compound & space group & method & formation energy [eV per atom] \\
\hline
triclinic Li3Ti2V3O10 & P-1 & DFT-HSE06 & -2.76 \\
monoclinic Tl4ThTe4 & C2/m & DFT-r2SCAN & -0.76 \\
K3Al2As3 & P21/m & DFT-r2SCAN & -0.73 \\
orthorhombic Ag7Al3 & Pmmn & DFT-r2SCAN & -0.04 \\
tetragonal LiPd2Tl & I4/mmm & DFT-r2SCAN & -0.41 \\
trigonal Ti3NbGe2C2 & P3m1 & DFT-r2SCAN & -0.82 \\
tetragonal MgAu2 & I4/mmm & DFT-r2SCAN & -0.47 \\
tetragonal Pr2Ti2O5S2 & I4/mmm & DFT-r2SCAN & -3.16 \\
trigonal CsRe(PO4)2 & P-3 & DFT-r2SCAN & -2.17 \\
tetragonal NiBe3Cd4Sn8P16 & I-4 & DFT-r2SCAN & -0.18 \\
orthorhombic LiV2N3 & Cmcm & DFT-r2SCAN & -1.13 \\
monoclinic Ti3C2 & C2/m & DFT-r2SCAN & -0.84 \\
tetragonal AgBSe2 & I-42d & r2SCAN+rVV10 & -0.13 \\
tetragonal HgGa2SnAs4 & I-42m & HSE06+D3 & -0.20 \\
monoclinic Co7Ga3 & C2/m & DFT-r2SCAN & -0.11 \\
tetragonal CaNiAs & I4_1md & DFT-r2SCAN & -0.90 \\
alpha-zinc pyrophosphate & C2/c & DFT-r2SCAN & -2.19 \\
tetragonal Rb3HgI5 & I4/mcm & HSEsol & -1.22 \\
rhombohedral Y3Te2 & R-3m & DFT-r2SCAN & -1.19 \\
monoclinic TmNi3As2 & C2/m & r2SCAN+rVV10 & -0.78 \\
triclinic MnNbO4 & P-1 & DFT-r2SCAN & -2.56 \\
tetragonal ReAlGe & I4mm & r2SCAN+rVV10 & -0.27 \\
monoclinic Ag2ZrTe3 & C2/m & DFT-r2SCAN & -0.58 \\
monoclinic AgGeSiP3 & Cc & DFT-r2SCAN & -0.08 \\